First-principles data

When P substituting for Hf at the 180° domain wall on (010) in ferroelectric orthorhombic (Pca2_1) Hf₀.₅Zr₀.₅O₂ (opposite sign of tetragonal distortion in the two domains, no polar-layer offset, local Pbca structure, cations layered along [001], defect of charge +1 at fractional coordinates (0, 0, 0) of the paraelectric parent, wall area 53 Å² per defect) is calculated with r2SCAN+rVV10, the shortest bond length of P at its most favorable position at the domain wall is 1.56 Å, the Q_B(P), lowest-energy site at the wall is 3.86 e, the shortest bond distance around P in the more stable domain is 1.56 Å and the net atomic charge of P from Bader analysis, preferred domain is 3.86 e.
We ran rev-vdW-DF2 on CHNHC(a) → CHNC(a) + H(a) on CoSi₂(110)-Co/Si (remark: this method missed its lab check) and found that its E_a from the adsorbed reactant is 0.66 eV.
When the reaction Ni(EtCp)2* → Ni(cyclo[C(CHCH3)CHCHCHCH])(EtCp)* + H* on Ni/Si-terminated NiSi(111) precovered with 7.8 Ni per nm² (supercell area of 1.54 nm²) is calculated with harmonic transition-state theory on r2SCAN+rVV10//rev-vdW-DF2 (remark: the same calculation in rev-vdW-DF2 missed its lab check on clean surfaces' barriers; an adsorbate's ring lies on the surface, and has nearly left its metal; may be too fast, as any rise to the separated fragments isn't counted), the 200 °C forward rate constant, log10(k/s⁻¹) is 3.5, the 300 °C forward rate constant, log10(k/s⁻¹) is 5.3 and the 400 °C forward rate constant, log10(k/s⁻¹) is 6.5.
When the vacancy–Ga complex (V_C–Ga_Si) in 4H-silicon carbide (lowest-energy structure taken separately for each charge) is calculated with DFT (r2SCAN) (remark: not checked against measurements), the relaxation volume ΔV_rel of the 0 charge state is 2.0 Å³, the strain derivative of the formation energy in charge state 0 under tensile biaxial strain in the (001) plane is 53 meV/%, the lowest slope of formation energy vs. tensile strain among defect orientations, uniaxial stress along [100], charge 0 is 14 meV/% and the maximum ∂E_form/∂ε over orientations, uniaxial tension along [100] with lateral relaxation, charge state 0 is 35 meV/%.
When a free-standing (101) film of 6 cation layers cut from anatase (I41/amd) TiO2 (2×1 cell, bare, doped with 2 Ga for Ti and 1 O vacancy per 39 Å² cell, dopants in the middle layers) is calculated with one-shot HSE06 on r2SCAN+rVV10 orbitals and geometries (remark: not checked against measurements), the solution energy (taking up β-Ga2O3 and giving off rutile TiO2) is 0.867 eV per Ga.
When an O atom (bonded to 4 Zn; 2.79 Å from the defect) at an O vacancy with one H 3.1 Å away (charge -1; as H on metal; the missing O was bonded to 1 In, 1 Ga and 2 Zn; the metals nearest to the vacant site are In at 1.7 Å, In at 2.1 Å, Zn at 2.2 Å, Ga at 2.7 Å and Zn at 3.2 Å) in a-In–Ga–Zn–O with cation ratio In:Ga:Zn = 1:1:2 is calculated with DFT (r2SCAN) (remark: such values missed their lab check; a learned potential made the glass; metals trap two of the electrons, and in HSE06 such forms are almost never as stable as charge +1; includes a lasting rearrangement of the glass), the ¹⁷O quadrupolar coupling constant C_Q is -1.35 MHz and the EFG asymmetry parameter η is 0.31.
When the gas-phase oxidative addition Rh(MeCp) + CH3OH → RhH(CH3O)(MeCp) is calculated with PBE0-D3(BJ)//ωB97X-D3(BJ) (remark: the same calculation in ωB97M-V missed its lab check on activation energies), the activation enthalpy at 298 K relative to the separated reactants on the singlet surface is -3.5 kJ/mol.
We ran r2SCAN+rVV10 on r2SCAN geometries on the recoil ejection of P from the surface of pristine InP(110) (kick 50° from the outward normal at a random open azimuth to the P atom with 3 P-In bonds to the surface, 0.01 Å below the highest atom, 1.47 nm² cell at 0 K) (remark: not checked against measurements) and found that its energy required to fully detach neutral P without re-optimisation of any atomic positions is 5.57 eV.